First-principles data

Formula & Space group & System & Theory & Remark & Result \\
\hline
w-Al$_{0.67}$Sc$_{0.33}$N with Be at 6.25% of the metal sites and charge-balancing vacancies at 2.08% of the N sites & - & zero stress, one Al$_{29}$Sc$_{16}$Be$_{3}$N$_{47}$ special quasirandom structure (SQS) & DFT-LDA & - & ε$_{11}$^S (static, ⊥ c) 10.20; static dielectric tensor component ε$_{33}$ at fixed strain 14.36 \\
amorphous In-Ga-Zn oxide (In:Ga:Zn = 3:1:2) & - & O atom (bonded to 3 In and 1 Zn; 3.57 Å from the defect) at interstitial H (charge -1; as H on metal; nearest metals In at 1.8 Å, Ga at 2.2 Å, Zn at 2.3 Å, In at 3.1 Å and In at 3.3 Å) & HSE06 on r²SCAN geometries & such values missed their lab check; a learned potential made the glass; usually not the lowest form at this charge & ¹⁷O C_Q 4.04 MHz \\
Al_5 adsorbed on F-covered α-cristobalite SiO$_{2}$(101) (4.9 F/nm²) & - & most favorable adsorption geometry found, cluster unreacted with the surface & rev-vdW-DF2 & the same calculation in r2SCAN+rVV10 missed its lab check; rests on an intact structure that is metastable against reacting with the surface; the flat form isn't level & cluster binding energy per atom vs. separated adatoms on the surface (positive = bound) 1.52 eV; energy to remove one atom from the cluster as an isolated adatom 2.32 eV; excess energy per atom relative to the bulk metal 1.58 eV; mean adsorption energy per atom relative to free atoms (positive = exothermic) 1.77 eV; dissociation energy into adsorbed 3-atom and 2-atom clusters 2.88 eV \\
InGaZnO$_{4}$ in the amorphous phase & - & O atom (bonded to 2 In, 1 Ga and 1 Zn; 2.91 Å from the defect) at an O vacancy (charge 0; the missing O was bonded to 3 In; nearest metals In at 1.7 Å, In at 1.8 Å, In at 2.1 Å, Zn at 3.1 Å and In at 3.2 Å) & LAK on r²SCAN geometries & such values missed their lab check; a learned potential made the glass & ¹⁷O C_Q 1.78 MHz \\
CH$_{3}$COOH + Ti(OH)$_{3}$(NHTi(OH)$_{3}$) → Ti(OH)$_{3}$(OC(O)(CH$_{3}$)) + Ti(OH)$_{3}$(NH$_{2}$) (aqueous phase) & - & undissociated species, c = 1 mol/L, pure H2O as implicit solvent only & LC-ωPBE-D3(BJ)/SMD//B3LYP-D4 & checked against only a few measurements & change in Gibbs energy on reaction at 25 °C -64.7 kJ/mol \\
transition state for diffusion of N into the ferromagnetic Co(0001) surface & - & 2.1 nitrogen atoms nm⁻², on the path linking the energetically preferred shallow (≤ 2.15 Å) and deeper (2.15–4.3 Å) subsurface positions & rev-vdW-DF2 & - & height of N relative to the top atomic plane of the clean surface -1.85 Å; d$_{min}$(N–Co) 1.71 Å; Bader net atomic charge Q(N) -0.92 e; change in the slab's magnetic moment -3.0 μB \\
perovskite BaTiO3 with 5 Sn for Ti in 8 formula units & - & one quasi-random cell, stress-free & DFT (PBEsol) & not checked against measurements & energy of formation from the perovskites, 0.375 BaTiO$_{3}$ + 0.625 BaSnO$_{3}$ -2.5 meV per formula unit \\
clean W(110) surface & - & bis(tert-butylimido)bis(dimethylamido)molybdenum adsorbed on a full inhibitor layer of aniline (bound by aniline → C6H6N* + ½ H2; 2.0 per nm²), in-plane cell area 1.48 nm² & transition-state theory on rev-vdW-DF2//r²SCAN+rVV10 & not checked against measurements; with estimated vibrations & Arrhenius parameter E$_{a}$ of molecular desorption at 250 °C 0.84 eV; base-10 logarithm of the rate constant for desorption of the intact molecule in s⁻¹ at 150 °C 9.6; base-10 logarithm of the rate constant for desorption of the intact molecule in s⁻¹ at 250 °C 11.6; base-10 logarithm of the rate constant for desorption of the intact molecule in s⁻¹ at 350 °C 12.9 \\
substitutional N impurity at a lattice site 2.1 Å beneath the (110) surface of Mo & - & structural relaxation displaces nitrogen from the site & BEEF-vdW on rescaled rev-vdW-DF2 geometries & the same calculation in rev-vdW-DF2 missed its lab check on pure metals & reaction energy of N-for-Mo substitution by NH$_{3}$ gas, with 3/2 H$_{2}$(g) and solid Mo as by-products 2.38 eV; segregation energy E$_{seg}$ with respect to the same type of site at a depth of 4.4 Å (negative if this site is favoured) -0.17 eV \\
La atom occupying an Ti site in amorphous TiN & - & sample mean, one value per site & PBEsol on r²SCAN geometries & not checked against measurements; a learned potential made the glass & E$_{sub}$ with μ_La and μ_Ti set to the bulk elements 1.81 eV \\
a regular Hf-O bond near the interface of monoclinic HfO2(001) on amorphous SiO2 & - & 0.3 Å into the monoclinic HfO2 from interface 1, total charge 0, reaction: Hf-O + H2O → Hf-OH + H-O & HSE06 hybrid DFT & one path at one site in one model; not checked against measurements & initial-state energy relative to the isolated neutral site and gas-phase H$_{2}$O -0.64 eV; saddle-point energy relative to the neutral site and H$_{2}$O at infinite separation 0.86 eV; relative energy of the final state (zero: separated neutral site and H$_{2}$O gas molecule) -0.07 eV \\
SrPtSb & P-6m2 & r2SCAN structure & HSE06 hybrid DFT & without dispersion, so weakly bound layers or chains may lie too far apart & areal ballistic conductance for transport normal to the (0001) plane 0.262 ×10¹⁵ S/m²; areal ballistic conductance for transport normal to the (10$\bar{1}$0) plane 0.495 ×10¹⁵ S/m²; areal ballistic conductance for transport normal to the (11$\bar{2}$0) plane 0.516 ×10¹⁵ S/m²; areal ballistic conductance for transport normal to the (10$\bar{1}$1) plane 0.451 ×10¹⁵ S/m² \\
SiI$_{3}$CH$_{3}$* decomposition to CH$_{3}$* + SiI$_{3}$* on an Si-terminated PtSi(011) slab with axes labelled so that b < a < c & - & - & harmonic transition-state theory on RPBE//rev-vdW-DF2 & a pose with a barely broken bond is lower; only an estimate, as no saddle converged; further bonds break past the saddle & log10 of the reverse rate coefficient in s⁻¹ per surface site at 300 °C, for unit coverages of the reacting species -9.9 \\
gas-phase process InH$_{3}$(PH$_{3}$)⁻ → InH$_{3}$⁻ + PH$_{3}$ (parent anion made up of loosely bound fragments) & - & - & ωB97M-V//ωB97X-D3(BJ) & not checked against measurements & ΔE$_{diss}$(0 K) 0.12 eV \\
tetragonal (P42/nmc) ZrO2 with Lu on 6.25% of the cation sites and compensating vacancies on 1.56% of the O sites & - & clamped to the polar phase's (111) plane at +2% biaxial strain, in its own lowest orientation, one quasi-random Zr30Lu2O63 cell & r²SCAN+rVV10 & the tetragonal cell is distorted, and is tetragonal only on average & average AIM (Bader) charge of Lu 2.24 e; average AIM (Bader) charge of Zr 2.69 e; average AIM (Bader) charge of O -1.35 e \\
wurtzite AlN(0001) sandwiched between short-circuited Ti(0001) electrodes & - & 8 cation planes thick, hcp Ti strained to fit the film, single domain, at the interface that the polarization points toward & r²SCAN+rVV10 & not checked against measurements; the electrode is strained by up to 5.9%; an interface reacted; the film reconstructed here & interface distance d from the film's terminal cations to the electrode's first atomic layer 2.25 Å; buckling of the first electrode layer 0.00 Å; areal charge density σ of the nearer electrode half from Bader analysis 27.22 e/nm²; ⟨q$_{Bader}$⟩ of the film's outermost N atoms -1.89 e; z(outermost N) − z(outermost cations) in the film (z pointing outward) 3.33 Å \\